Simulation summary

We ran PET-OMat-S (machine-learned potential) on AuAgPd2In2 in P3m1 (+3% biaxial strain in the (0001) plane, other dimensions held) and found that its energy relative to the unstrained cell is 23.23 meV/atom and its mean in-plane stress, positive in tension is 6.311 GPa.
When Mn<sub>3</sub>S<sub>2</sub>Se in P6<sub>3</sub>mc, no. 186 is calculated with r2SCAN+SOC, the largest spin moment on one atom is 4.492 μB and the largest orbital moment on one atom, in size is 0.005 μB.
When Lu<sub>2</sub>SSe<sub>2</sub> in Immm, no. 71 (-2% uniaxial strain along [001]) is calculated with r²SCAN, the hole mass (harmonic mean over directions) is 0.381 m_e, the energy relative to the unstrained cell is 2.243 meV/atom and the uniaxial stress, positive in tension is -1.295 GPa.
We ran PET-OMAD-S+D3(BJ) (machine-learned potential) on ilmenite CdSnO<sub>3</sub> in R-3, no. 148 (-1% uniaxial strain along [11-20]) and found that its energy relative to the unstrained cell is 0.630 meV/atom and its uniaxial stress, positive in tension is -1.558 GPa.
We ran PBEsol on Cs<sub>2</sub>AlH<sub>5</sub> in P4/mmm, no. 123 and found that its mean electron effective mass is 0.51 electron masses.
When Mn<sub>4</sub>SnSb<sub>3</sub> in P-6m2, no. 187 (spins up-up-down) is calculated with mBEEF (remark: doubtful), the energy relative to the parallel start is 124.2 meV per Mn atom.
We ran MACE-MPA-0 (machine-learned potential) on Ba2Sc2Sn2O in I4/mmm and found that its lowest optical phonon at the zone centre (negative if imaginary) is 65.83 cm⁻¹.
When Sc5AsS4 in Immm is calculated with MACE-MPA-0 (machine-learned potential) (remark: without LO-TO splitting), the highest zone-center phonon frequency is 287 cm⁻¹.